At the BEEF-vdW, on RPBE's structures level, Ti2CuHg(0 0 1) (P4/nmm, tetragonal) (slab: large) shows an energy of adsorption E_ad of fluorine at the BEEF-vdW level of 0.05 eV.

According to BEEF-vdW, on RPBE's structures, Ti4Pt2C3(0001) (P-3m1, trigonal) (slab: large) has an energy of adsorption E_ad of fluorine at the BEEF-vdW level of 0.56 eV.

At the BEEF-vdW, on RPBE's structures level, Ti2Au2C(0001) (P-3m1, trigonal) (slab: large) shows an energy of adsorption E_ad of fluorine at the BEEF-vdW level of 0.23 eV.

According to BEEF-vdW, on RPBE's structures, the (100) surface of GaAlO3 (P21/m) has an energy of adsorption E_ad of fluorine at the BEEF-vdW level of 2.20 eV.